SiC(110) (zinc blende type) covered by Pt(001) by r2SCAN+rVV10 with HSE06 band edges => electron barrier 0.89 eV [measured: Pt on SiC (4H): Schottky barrier for electrons = 1.39 eV]
Li2Te(111) contacted by ScPd3(110) by r2SCAN+rVV10 with HSE06 band edges (remark: this method failed a lab check: a barrier's change between two metals on one substrate) => electron barrier 1.43 eV, hole barrier 1.49 eV
fluorite-structured CeO2(111) covered by Cd(0001) by r2SCAN+rVV10 with HSE06 band edges => electron barrier 0.86 eV
GaN covered by a-InLaO3 by r2SCAN with hybrid band edges (remark: a learned potential made the glass; this method failed a lab check: barrier for electrons) => electron barrier -0.147 eV
P63/mmc Hf(10-10) on P42/mnm Bi2MgO6(100) by r2SCAN+rVV10 with HSE06 band edges (remark: this method failed a lab check: a barrier's change between two metals on one substrate) => electron barrier -1.35 eV, hole barrier 2.42 eV
ZrIr2/O-terminated diamond(111) contact by r2SCAN with HSE06 band edges (remark: this method failed its lab check) => electron barrier 4.03 eV, hole barrier 1.27 eV
ZrN/diamond(100) contact by r2SCAN with HSE06 band edges (remark: this method failed its lab check) => electron barrier 4.57 eV, hole barrier 0.73 eV
K/ZnS(110) contact by r2SCAN with HSE06 band edges (remark: this method failed a lab check: a barrier's change between two contacts on one III–V crystal; this method failed a lab check: a barrier's change between two nitrides or other such compounds on Si or Ge) => electron barrier 0.04 eV, hole barrier 3.31 eV
NiSi3P4(100) contacted by Ta(100) by r2SCAN+rVV10 with HSE06 band edges (remark: this method failed a lab check: a barrier's change between two metals on one substrate) => electron barrier 0.51 eV, hole barrier 0.41 eV
Sb(01-12) contact to ZrS2 monolayer by r2SCAN+rVV10 with HSE06 band edges (remark: this method failed a lab check: a barrier's change between two contacts, against spectra) => electron barrier 0.267 eV, hole barrier 1.719 eV
MgAs4(101) contacted by Pd4Se(100) by r2SCAN+rVV10 with HSE06 band edges (remark: this method failed a lab check: a barrier's change between two metals on one substrate) => electron barrier 0.72 eV, hole barrier 0.68 eV
ZrCu5 on diamond(001) by r2SCAN with HSE06 band edges (remark: this method failed its lab check) => electron barrier 3.94 eV, hole barrier 1.36 eV